Computed values

| Formula | Space group | Functional | Result |
|---|---|---|---|
| copper(II) chloroaluminate (CuAl₂Cl₈) | P2₁/c | r2SCAN+rVV10 | C11 14.9 GPa; C12 9.1 GPa; C13 4.6 GPa; C22 21.0 GPa; C23 7.4 GPa; C33 28.7 GPa |
| La₄YN₄ | C2/m | r2SCAN | C11 161 GPa; C12 47.3 GPa; C13 36.3 GPa; C22 169 GPa; C23 40.2 GPa; C33 136 GPa |
| MgCrO4 | C2/m | r2SCAN | C46 -3.1 GPa |
| SmZnSn | P63/mmc | r2SCAN | C11 149 GPa; C12 43.7 GPa; C13 43.8 GPa; C33 84.6 GPa; C44 59.7 GPa |
| C₈H₈EuNO₉ | P-1 | r2SCAN+rVV10 | C44 12.2 GPa; C55 11.1 GPa; C66 13.0 GPa; C14 -3.7 GPa; C15 5.6 GPa; C16 3.5 GPa |
| SrZnSn | P6₃/mmc | r2SCAN | C11 113 GPa; C12 23.3 GPa; C13 21.2 GPa; C33 53.9 GPa; C44 29.3 GPa |
| Mg2RuGa3 | R-3m | r2SCAN | C11 162 GPa; C12 60.1 GPa; C13 67.4 GPa; C33 249 GPa; C44 76.6 GPa; C14 16.8 GPa |
| Sc8C3OS3 | R-3m | r2SCAN | C11 255 GPa; C12 66.5 GPa; C13 66.4 GPa; C33 223 GPa; C44 99.1 GPa; C14 -16.1 GPa |